Simulation summary

GaInSSe₃Zn (space group P1) | r²SCAN+rVV10 shifted to the HSE06 gap | 589 nm refractive index along an indicatrix axis inclined at 58° to a 2.70 | 589 nm refractive index along an indicatrix axis inclined at 47° to a 2.72 | refractive index (589 nm, 23° from c) 2.74
Au₈Ga₂Mg (space group P1̄) | r²SCAN | C45 -1.1 GPa | C46 -4.2 GPa | C56 2.2 GPa
NaAl(AsO4)F (space group C2/c) | r²SCAN | absolute value of the nuclear quadrupole coupling constant of aluminum 6.00 MHz | max. NQR freq. (Al) 1.74 MHz | electric field gradient Vzz at As -1.54 ×10²¹ V/m² | electric field gradient asymmetry η at the arsenic nucleus 0.29 | absolute value of the nuclear quadrupole coupling constant of arsenic 11.6 MHz | max. NQR freq. (As) 5.89 MHz
CrV3(PO4)6 (space group R3) | r²SCAN+U | net spin moment 0.09 μ_B/atom
Ba₃Bi₄Mg₂ (space group C2/m) | r²SCAN+rVV10 | net spin moment 0.00 μ_B/atom
Ag6TiF12 (space group R-3) | r²SCAN | n(Ag 4d) per atom summed over filled states 9.7 | EF-referenced center of mass of the occupied Ag 4d partial DOS -1.72 eV | n(Ti 3d) per atom summed over filled states 1.7 | EF-referenced center of mass of the occupied Ti 3d partial DOS -5.76 eV | n(F 2p) per atom summed over filled states 5.6 | EF-referenced center of mass of the occupied F 2p partial DOS -4.45 eV
CuGeY₂ (space group Amm2) | r²SCAN | mean imaginary part of the interband dielectric function from 800 to 2500 nm 24
Ga2(HPO3)3·4H2O (space group P21) | r²SCAN | calculated band-gap energy 6.25 eV
Ag₂Br₈Pu (space group C2/m) | r²SCAN+rVV10 | maximum sphere-projected spin moment 4.08 μB
AgIr₃Sn₄Sr₂ (space group P4̄m2), 119Sn Mössbauer effect | r²SCAN | average Mössbauer isomer shift (IS) referenced to CaSnO₃ or SnO₂ 1.67 mm/s
NiPd₃Te₈ (space group C2/m) | r²SCAN+rVV10 | ε″ (interband, 0.5 eV) 90 | ε″ (interband, 0.75 eV) 63 | ε″ (interband, 1 eV) 45 | ε″ (interband, 1.25 eV) 40 | ε″ (interband, 1.5 eV) 39 | ε″ (interband, 2 eV) 20
C6H5IO (space group P21/c) | r²SCAN+rVV10 | ΔE_hull 383 meV per atom | cohesive energy per atom 4.73 eV per atom | density ρ 2.51 g/cc | formation energy E_f calculated with spin–orbit coupling (SOC) 0.058 eV per atom
S₅SeTa₂W (space group Cm) | r²SCAN+rVV10 | C44 12.4 GPa | C55 13.7 GPa | C66 76.9 GPa | C15 -3.4 GPa | C25 3.6 GPa | C35 -0.4 GPa
Al₂Pd₂Pt (space group Cmc2₁) | r²SCAN | formation energy from the elements -0.87 eV per atom
Cs₂F₆KPd (space group I4/mmm) | r²SCAN | band gap pressure coefficient -16.4 meV/GPa | calculated bandgap volume deformation potential αV 0.63 eV | calculated volume deformation potential of the minimum direct band gap 0.65 eV | volume dependence of the magnetic moment, ∂ln m/∂ln V 0.01 | bulk modulus 38.6 GPa
In₄NiRuSr₂ (space group Amm2) | r²SCAN | C11 101 GPa | C12 61.0 GPa | C13 30.5 GPa | C22 93.8 GPa | C23 33.9 GPa | C33 56.9 GPa
Al₅Rh₂Sr (space group Immm) | r²SCAN | free-carrier plasma frequency 4.89 eV | Fermi velocity vF (rms) 6.32 ×10⁵ m/s | ρ·λ 13.4 ×10⁻¹⁶ Ω m² | minimum plasma energy ħω_p 4.02 eV | largest principal value of ωp 5.77 eV | resistivity scaling figure of merit ρλ for the best axis 9.77 ×10⁻¹⁶ Ω m²
KNa2AuS2 (space group Pnnm) | r²SCAN+rVV10 | average Bader charge of K 0.78 e | average Bader charge of Na 0.85 e | average Bader charge of Au -0.17 e | average Bader charge of S -1.15 e
AuInSn (space group F-43m) | r²SCAN | L* 90 | color coordinate a* -5 | b* (CIELAB color) 8 | C*ab 9
CuK₂O₇P₂ (space group P4̄2₁m) | r²SCAN | shear modulus 30.3 GPa | Young's modulus (Y) 76.4 GPa | Poisson's ratio σ 0.26 | density ρ 2.94 g/cc | bulk modulus 47.6 GPa | universal anisotropy index A^U 1.1
Al₂Au₂Ca (space group P4/nmm) | r²SCAN | formation energy from the elements -0.69 eV per atom
Ba2MnIr3O12 (space group R-3m) | r²SCAN | n(O 2p) per atom summed over filled states 4.9 | EF-referenced center of mass of the occupied O 2p partial DOS -3.71 eV
BaCaGe (space group P4/nmm) | r²SCAN shifted to the HSE06 gap | static refractive index n(0) 3.76 | electronic contribution to the dielectric constant 14.1 | 589 nm refractive index 4.62 | birefringence in the long-wavelength limit 0.027 | double refraction for 589 nm light 1.084 | absorption threshold for vertical transitions at α = 1 μm⁻¹ 0.47 eV
AlGeTa₄ (space group P4/mcc) | r²SCAN | volume per atom 16.9 Å^3/atom
Al₂Br₈InRb (space group R3̄) | r²SCAN+rVV10 shifted to the HSE06 gap | static refractive index n(0) 1.83 | electronic contribution to the dielectric constant 3.34 | 589 nm refractive index 1.87 | birefringence in the long-wavelength limit 0.010 | double refraction for 589 nm light 0.012 | Abbe number 24
MgPtAuIn (space group F-43m) | r²SCAN | unscreened Drude ħω_p 8.00 eV | lowest plasmon energy 11.40 eV | LSPR quality factor −ε′/ε″ (λ = 633 nm) 0.36 | αs (opaque sample) 24 % | daylight transmission at 10 nm thickness 21 % | mean imaginary part of the interband dielectric function from 800 to 2500 nm 22
As₄Ca₂FeNi₃ (space group P4̄m2) | r²SCAN | resistivity × MFP, worst axis 46.8 ×10⁻¹⁶ Ω m²
Pa3PuO8 (space group Pm-3m) | r²SCAN | N(EF) including spin-orbit coupling 0.59 per eV per atom
Au₂CaSb (space group Pmmm), 121Sb Mössbauer effect | r²SCAN | Sb Mössbauer isomer shift with respect to InSb -0.19 mm/s | Mössbauer quadrupole coupling of antimony 6.92 mm/s | electric field gradient Vzz at Sb -15.8 ×10²¹ V/m² | electric field gradient asymmetry η at the antimony nucleus 0.59
As₂La₄PS (space group P2/m) | r²SCAN+rVV10 | intensity reflection coefficient at 450 nm 29 % | intensity reflection coefficient at 550 nm 30 % | intensity reflection coefficient at 633 nm 31 % | intensity reflection coefficient at 650 nm 30 %
C₁₂H₆Br₂Cu₂FeN₈ (space group C2/c) | r²SCAN+rVV10 | net spin moment 0.00 μ_B/atom
MnO₈RbW₂ (space group C2/m) | r²SCAN+U | separation of the two highest valence bands in the VBM spin channel 0.69 eV